DFT results

When a substitutional Zn impurity at the Ga site (9-fold site) in YPd₆Ga₄ (P6̄m2, #187) (site fraction 1/12) is calculated with GGA-PBEsol, the electronic density of states near the Fermi level (within about 0.4 eV) is 0.403 states/eV per atom.
We ran HSE on a neutral Y antisite on the Ag site in CaY₂Ag₆ (P6/mmm, #191) (27-atom supercell) and found that its electronic density of states near the Fermi level (within about 0.4 eV) is 0.525 states/eV per atom.
When B substituting for N in Hf3Zn3N (Fd-3m) (1 in 4) is calculated with GGA-PBEsol, the electronic density of states near the Fermi level (within about 0.4 eV) is 0.552 states/eV per atom.
We ran GGA-PBEsol on a substitutional Pt impurity at the Pd site in UPd₂Si₂ (Fmmm, #69) (site fraction 1/12) and found that its electronic density of states near the Fermi level (within about 0.4 eV) is 1.485 states/eV per atom, its M_tot per cell is 0.000 μ_B and its largest atomic spin magnetic moment is 1.859 μ_B.
When Mn₂Co₄Au₂N (I4/mmm, #139) is calculated with HSE, the electronic density of states near the Fermi level (within about 0.4 eV) is 0.357 states/eV per atom, the electron spin polarization in an energy window around EF is -33.24 % and the largest atomic spin magnetic moment is 3.501 μ_B.
We ran BEEF-vdW on a neutral vacancy on the Al sublattice (11-fold site) in CaPd₄Al₆ (P6̄m2, #187) (33-atom supercell) and found that its electronic density of states near the Fermi level (within about 0.4 eV) is 0.381 states/eV per atom.
When a neutral vacancy on the O sublattice (site 2 of 3) in Ba₂Ir₃O₈ (C2/m, #12) (26-atom supercell) is calculated with EV93 (remark: doubtful: the average over energy may be far from the value at the Fermi level itself, and can even change the other way), the electronic density of states near the Fermi level (within about 0.4 eV) is 0.477 states/eV per atom.
We ran r²SCAN on a neutral Pd antisite on the vanadium site in Ti₂VPd₉ (P4/mmm, #123) (48-atom supercell) and found that its electronic density of states near the Fermi level (within about 0.4 eV) is 0.519 states/eV per atom, its electron spin polarization in an energy window around EF is 24.68 %, its M_tot per cell is 3.765 μ_B and its largest atomic spin magnetic moment is 1.697 μ_B.
When Ni₁₁SbGe₄S₁₆ (I4̄m2, #119) is calculated with GGA-PBEsol, the electronic density of states near the Fermi level (within about 0.4 eV) is 0.698 states/eV per atom.
We ran BLYP on a substitutional Mg impurity at the In site in PdAu₂In (I4̄m2, #119) (site fraction 1/8) and found that its electronic density of states near the Fermi level (within about 0.4 eV) is 0.334 states/eV per atom.
When a substitutional Cr impurity at the vanadium site in Zr₂VAuN (P4/mmm, #123) (25% Cr substitution) is calculated with GGA-PBEsol, the electronic density of states near the Fermi level (within about 0.4 eV) is 0.660 states/eV per atom, the electron spin polarization in an energy window around EF is 0.86 %, the M_tot per cell is 0.664 μ_B and the largest atomic spin magnetic moment is 0.709 μ_B.
We ran HSE on a substitutional Y impurity at the Sc site (14-fold site) in Sc₄PtCu₂Ga (R3̄m, #166) (site fraction 1/16) and found that its electronic density of states near the Fermi level (within about 0.4 eV) is 0.494 states/eV per atom.
We ran SCAN+rVV10 on a neutral vacancy on the Mo sublattice (next to 1 Mo and 7 Nb) in Nb₄Mo₅ (P3̄m1, #164) (36-atom supercell) and found that its electronic density of states near the Fermi level (within about 0.4 eV) is 0.606 states/eV per atom.
We ran mBEEF on Hf₃Zr₄CN₆ (P1, #1) and found that its electronic density of states near the Fermi level (within about 0.4 eV) is 0.289 states/eV per atom.
When a substitutional Sc impurity at the Hf site (6-fold site) in Hf₃Co₄Ge₂Si₂ (C2/m, #12) (site fraction 1/9) is calculated with r²SCAN, the electronic density of states near the Fermi level (within about 0.4 eV) is 0.602 states/eV per atom.
When a neutral vacancy on the P sublattice (3-fold site) in Sc₂Ni₁₂P₇ (P6̄, #174) (42-atom supercell) is calculated with r2SCAN+rVV10, the electronic density of states near the Fermi level (within about 0.4 eV) is 0.535 states/eV per atom.